{"compound": "Pt2HfO6", "space_group": "No. 162", "method": "r2SCAN", "elastic constant (C11) [GPa]": 404, "elastic constant (C12) [GPa]": 199, "elastic constant (C13) [GPa]": 188, "elastic constant (C33) [GPa]": 228, "elastic constant (C44) [GPa]": 144, "elastic constant (C15) [GPa]": 11.2}
{"compound": "CrOBr", "space_group": "Pmmn", "method": "r²SCAN+U+rVV10", "elastic constant (C11) [GPa]": 176, "elastic constant (C12) [GPa]": 32.4, "elastic constant (C13) [GPa]": 16.3, "elastic constant (C22) [GPa]": 246, "elastic constant (C23) [GPa]": 11.7, "elastic constant (C33) [GPa]": 38.3}
{"compound": "C24H28B2N16O2Sr", "space_group": "No. 2", "method": "r²SCAN+rVV10", "elastic constant (C44) [GPa]": 7.6, "elastic constant (C55) [GPa]": 7.1, "elastic constant (C66) [GPa]": 8.5, "elastic constant (C14) [GPa]": -3.5, "elastic constant (C15) [GPa]": 0.3, "elastic constant (C16) [GPa]": 3.3}
{"compound": "SrScSb", "space_group": "No. 139", "method": "r²SCAN+rVV10", "elastic constant (C11) [GPa]": 86.0, "elastic constant (C12) [GPa]": 35.0, "elastic constant (C13) [GPa]": 26.6, "elastic constant (C33) [GPa]": 87.7, "elastic constant (C44) [GPa]": 26.0, "elastic constant (C66) [GPa]": 46.9}
{"compound": "NbMoB2", "space_group": "No. 38", "method": "r2SCAN", "elastic constant (C44) [GPa]": 224, "elastic constant (C55) [GPa]": 194, "elastic constant (C66) [GPa]": 246}
{"compound": "YScMg4Zn2", "space_group": "No. 115", "method": "r2SCAN", "elastic constant (C11) [GPa]": 111, "elastic constant (C12) [GPa]": 9.7, "elastic constant (C13) [GPa]": 40.3, "elastic constant (C33) [GPa]": 81.1, "elastic constant (C44) [GPa]": 49.9, "elastic constant (C66) [GPa]": 20.1}
{"compound": "Ta2Nb2In", "space_group": "No. 12", "method": "r2SCAN", "elastic constant (C44) [GPa]": 65.0, "elastic constant (C55) [GPa]": 48.9, "elastic constant (C66) [GPa]": 70.2, "elastic constant (C15) [GPa]": -27.0, "elastic constant (C25) [GPa]": 26.0, "elastic constant (C35) [GPa]": -5.5}
{"compound": "MgPd2Cu", "space_group": "No. 139", "method": "r2SCAN", "elastic constant (C11) [GPa]": 228, "elastic constant (C12) [GPa]": 62.5, "elastic constant (C13) [GPa]": 123, "elastic constant (C33) [GPa]": 156, "elastic constant (C44) [GPa]": 81.9, "elastic constant (C66) [GPa]": 29.9}
{"compound": "Na2ZnB6O11", "space_group": "C2/c", "method": "r2SCAN", "elastic constant (C44) [GPa]": 9.0, "elastic constant (C55) [GPa]": 10.3, "elastic constant (C66) [GPa]": 26.9, "elastic constant (C15) [GPa]": 0.6, "elastic constant (C25) [GPa]": -6.9, "elastic constant (C35) [GPa]": -14.1}
{"compound": "La2CrVS6", "space_group": "P21/c", "method": "r2SCAN", "elastic constant (C46) [GPa]": -2.0}
{"compound": "KNaEuNbO5", "space_group": "No. 129", "method": "r2SCAN", "elastic constant (C11) [GPa]": 191, "elastic constant (C12) [GPa]": 37.8, "elastic constant (C13) [GPa]": 47.6, "elastic constant (C33) [GPa]": 115, "elastic constant (C44) [GPa]": 32.1, "elastic constant (C66) [GPa]": 33.8}
{"compound": "SnGeF6", "space_group": "C2/m", "method": "r2SCAN", "elastic constant (C44) [GPa]": 21.5, "elastic constant (C55) [GPa]": 30.5, "elastic constant (C66) [GPa]": 26.5, "elastic constant (C15) [GPa]": 11.8, "elastic constant (C25) [GPa]": -4.6, "elastic constant (C35) [GPa]": 19.4}